First-principles data

formula & space group & method & remark & alloy formation enthalpy from the C2/m parent compounds Li₂Ba₂ZrS₅ and Li₂Ba₂ZrSe₅ [meV/atom] \\
\hline
monoclinic Ba2 Li2 S2 Se3 Zr1 & C2/m, monoclinic & HSE06 & doubtful: it includes the strain energy of another functional's geometry & 15.41 \\